Calculated properties

- Ca3AsN (Pnma): r²SCAN+rVV10 volumetric mass density 3.29 g/cm3, E_compound − E_competing phases -154 meV per atom, crystal binding energy relative to isolated atoms 4.23 eV per atom
- Ti2TcCoB2 (P21/m): GGA-PBEsol volumetric mass density 6.97 g/cm3, N(E_F) 0.75 per eV per atom
- Th2Cd (I4/mcm): r²SCAN+rVV10 volumetric mass density 10.90 g/cm3, crystal binding energy relative to isolated atoms 4.81 eV per atom, N(E_F) 1.005 per eV per atom
- Sc3TlB (Pm-3m): GGA-PBE volumetric mass density 5.64 g/cm3, E_compound − E_competing phases 60 meV per atom, crystal binding energy relative to isolated atoms 4.48 eV per atom, N(E_F) 0.96 per eV per atom
- K2P4O11 (P1): r²SCAN volumetric mass density 2.38 g/cm3, crystal binding energy relative to isolated atoms 5.05 eV per atom
- CaAuSi (Imm2): GGA-PBE volumetric mass density 7.20 g/cm3, E_compound − E_competing phases -14 meV per atom, crystal binding energy relative to isolated atoms 3.86 eV per atom, N(E_F) 0.31 per eV per atom
- LaPtPb (P63/mmc): r²SCAN volumetric mass density 11.79 g/cm3, E_compound − E_competing phases 105 meV per atom, crystal binding energy relative to isolated atoms 5.05 eV per atom, N(E_F) 0.48 per eV per atom
- YbCl2 (ytterbium(II) chloride) (P63mc): r²SCAN+rVV10 volumetric mass density 5.03 g/cm3, E_compound − E_competing phases 35 meV per atom, crystal binding energy relative to isolated atoms 4.28 eV per atom [measured: YbCl2 (Pbca): density 5.27 g/cm³]
- As (arsenic) (C2/m): r²SCAN volumetric mass density 4.93 g/cm3, crystal binding energy relative to isolated atoms 2.85 eV per atom, N(E_F) 0.064 per eV per atom [measured: As (R-3m): cohesive energy 302.5 kJ/mol; As (grey, R-3m): density 5.78 g/cm³ (293 K)]
- Ti6NiTe (Pm-3): GGA-PBE volumetric mass density 6.00 g/cm3, E_compound − E_competing phases 48 meV per atom, crystal binding energy relative to isolated atoms 5.12 eV per atom, N(E_F) 0.75 per eV per atom
- Li3V5O8 (P2/m): r²SCAN+U volumetric mass density 4.58 g/cm3, E_compound − E_competing phases -3 meV per atom
- CsGaSi2S6 (P1): GGA-PBE volumetric mass density 2.92 g/cm3, E_compound − E_competing phases -21 meV per atom, crystal binding energy relative to isolated atoms 3.94 eV per atom